First-principles data

Compound & Symmetry & System & Functional & Remark & Result \\
\hline
LuCuO2 & R-3m & -1% biaxial strain in the (10-10) plane & BLYP & - & volume 15.3 Å³/atom \\
AgAl$_{3}$ & Pmmm, no. 47 & - & DFT-HSE06 & - & density of states within about 0.2 eV of the Fermi level 0.261 states/eV per atom \\
Mg$_{3}$NSb & Pm-3m, no. 221 & - & DFT-r2SCAN & - & density 4.240 g/cm³; mean distance to the nearest neighbour 2.350 Å; lattice constant a 4.340 Å; mean distance from the Sb site to its 12 nearest neighbours 3.069 Å \\
AlAuTe$_{2}$ & I-42d, no. 122 & - & DFT-HSE06 & - & computed smallest direct gap 1.123 eV \\
C$_{2}$Ge$_{7}$Si$_{3}$ & P3m1, no. 156 & - & PET-OMat-S (machine-learned potential) & without LO-TO splitting & highest zone-center phonon frequency 616 cm-1 \\
MoS$_{6}$W & C2/m, no. 12 & - & DFT-PBEsol & - & transverse speed of sound in a polycrystal 3.092 km/s; elastic Debye temperature 385.5 K \\
CCaFO$_{3}$Rb & P-6m2, no. 187 & - & SevenNet-0+D3(BJ) (machine-learned potential) & - & bulk modulus 53 GPa \\
YRu & Pm-3m & - & DFT-HSE06 & - & density of states within about 0.2 eV of the Fermi level 0.488 states/eV per atom; mean Fermi velocity 9.156 10⁵ m/s; shear modulus (Hill average) 54.11 GPa; Young's modulus (Hill average) 141.1 GPa; elastic constant C11 227.2 GPa; elastic constant C12 66.23 GPa \\
Cd$_{5}$SSe$_{4}$ & R3m, no. 160 & - & DFT-PBEsol & - & volume 27.4 Å³/atom \\
Sr2Mn2OSe2F2 & I4/mmm & - & vdW-DF2 & - & formation energy -2.38 eV/atom \\
Co$_{4}$CuNi & F-43m, no. 216 & with the lattice vectors of TiNiCo$_{4}$ & DFT-PBEsol & - & net magnetic moment 1.26 μB/atom \\
CdHg$_{3}$Se$_{6}$Zn$_{2}$ & P3m1, no. 156 & - & DFT-PBEsol & - & bulk modulus 54 GPa \\
MoPt$_{2}$Ta & Pmmm, no. 47 & - & DFT (LDA) & doubtful: it includes the strain energy of another functional's geometry & formation energy -0.48 eV/atom \\
Ca3MgO4 & Cmmm & +1.6% uniaxial strain along [001], other dimensions held & MACE-MPA-0+D3(BJ) (machine-learned potential) & - & energy relative to the unstrained cell 2.174 meV/atom; uniaxial stress, positive in tension 3.354 GPa \\
Li$_{2}$NbO$_{6}$Ta & Amm2, no. 38 & under biaxial strain of +1% in the (001) plane, other dimensions fixed & revPBE0+SOC & - & computed band gap 5.88 eV \\
Al$_{2}$GaNiRh$_{2}$Ti$_{3}$ & Amm2, no. 38 & - & HSE12s & - & computed band gap 0.00 eV \\